BiGaTe₃ [C2/m, No. 12] / r2SCAN meta-GGA / energy of formation 0.0 eV/atom
Ag2AlGaAs2I2 [C2] / DFT (PBEsol) / energy of formation -0.2 eV/atom
NaLiCdSiO₄ [Pmm2, No. 25] / DFT (PBE) (remark: doubtful: it includes the strain energy of another functional's geometry) / energy of formation -1.7 eV/atom
Fe₂PtNi [Pmmm, No. 47] / DFT (PBE) / energy of formation -0.1 eV/atom
GaAlSb₂ [Cm, No. 8] / PW91 (remark: doubtful: it includes the strain energy of another functional's geometry) / energy of formation -0.2 eV/atom
YAlO₃ [R3̄c, No. 167] / PW91 / energy of formation -3.3 eV/atom; vs measured: YAlO3 (perovskite, Pnma): formation enthalpy -1813.4 kJ/mol (298 K)
Fe2Co3Ni3 [P-4m2] / optB88-vdW (remark: doubtful: it includes the strain energy of another functional's geometry) / energy of formation 0.0 eV/atom
BaSrF₂Cl₂ [Imma, No. 74] / DFT (PBE) / energy of formation -3.3 eV/atom
TaNbCN [I4̄m2, No. 119] / r2SCAN meta-GGA / energy of formation -0.9 eV/atom
Ba₂InBi [Amm2, No. 38] / DFT (PBE) / energy of formation -0.7 eV/atom
AuNi₃Sn₄ [P2/m, No. 10] / DFT (PBE) (remark: doubtful: it includes the strain energy of another functional's geometry) / energy of formation -0.2 eV/atom
K₂NaAlAsP [Ima2, No. 46] / PET-OMat-S (machine-learned potential) / energy of formation -0.6 eV/atom